First-principles data

According to r²SCAN, monoclinic CuMnAu4 in P2/m (remark: doubtful: the cell and its end members may not have kept one structure) has an energy of mixing from Au2Cu and Au2Mn in the I4/mmm structure of 22.91 meV/atom.
At the GGA-PBEsol level, Au8MnCu3 in C2/m (remark: doubtful: the cell and its end members may not have kept one structure) shows an energy of mixing from Au2Cu and Au2Mn in the I4/mmm structure of 16.22 meV/atom.